First-principles data

| compound | symmetry | case | theory | remark | result |
|---|---|---|---|---|---|
| Mo5S7SeTe2 | Cm | - | r2SCAN+D3(BJ) | - | cell volume per atom 19.8 Å^3/atom |
| InGaPSb | I212121 | neutral Ga-on-Sb antisite, 32-atom cell, from the pure elements | rVV10 | doubtful: it includes the strain energy of another functional's geometry | ΔEf 0.93 eV |
| Mg2CuAl (110) | P4mm | d_slab = 8.5 Å | r2SCAN+rVV10 | - | electronic density of states near the Fermi level (within about 0.2 eV) 0.418 states/eV per atom |
| La3GaSi | P21/m | - | PBEsol | without LO-TO splitting | highest-frequency Γ mode without LO–TO splitting 276 cm-1 |
| MgV2O5 | Cmcm | Cd dopant on a vanadium site, 25% Cd substitution | DD-RSH-CAM | - | total spin magnetic moment of the cell 1 μ_B; maximum local spin moment 0.813 μ_B |
| BaNi2As2O8 | R-3 | In dopant on a Ni site, 1-in-8 replacement | PBEsol+DMFT | - | largest screened d-shell local moment in the paramagnetic phase 1.888 μ_B; maximum equal-time d-shell moment 1.921 μ_B |
| LiAuS2 (110) | C2/m | d_slab = 12.6 Å | BEEF-vdW | - | conduction band minimum below the vacuum level 4.92 eV |
| CsCeCuS3 | Cmcm | Pr substituting for Ce, 1 in 6 | PBEsol | - | total spin magnetic moment of the cell 1 μ_B; maximum local spin moment 1.384 μ_B |
| TiIrGa5 | P4/mmm | - | WC | - | electronic density of states near the Fermi level (within about 0.4 eV) 0.474 states/eV per atom |
| InGa3Al2N6 (10-10) | P31m | d_slab = 4.8 Å | GW (G₀W₀@r2SCAN) | - | calculated E_gap 3.36 eV |
| Sc3Cu3SeS5 | P31m | - | PBEsol | - | εs 21.0 |
| HfNb2Ti3C6 | C2/m | neutral C vacancy defect (site 2 of 2), simulation box of 36 atoms | HSE06 | - | electronic density of states near the Fermi level (within about 0.4 eV) 0.201 states/eV per atom |
| TaVPd6 | P4/mmm | Ti dopant on a vanadium site, 1-in-4 replacement | PBEsol+DMFT | - | largest screened d-shell local moment in the paramagnetic phase 2.856 μ_B; maximum equal-time d-shell moment 3.095 μ_B |
| Ca2Cu4ZnGe3 | P-4m2 | neutral Zn-on-Cu antisite (site 2 of 3), 30-atom cell | HSE06 | - | electronic density of states near the Fermi level (within about 0.4 eV) 0.322 states/eV per atom |
| NbW3Mo2C3 | P3m1 | neutral Mo vacancy defect (site 1 of 2), 36 atoms per supercell, pure elements as reference | HSE06 | doubtful: it includes the strain energy of another functional's geometry | ΔEf 4.06 eV |
| Cd5HgSeTe5 | P3m1 | neutral Cd vacancy defect (site 4 of 5), simulation box of 36 atoms | r2SCAN+rVV10 | doubtful | total spin magnetic moment of the cell 0.144 μ_B; maximum local spin moment 0.021 μ_B |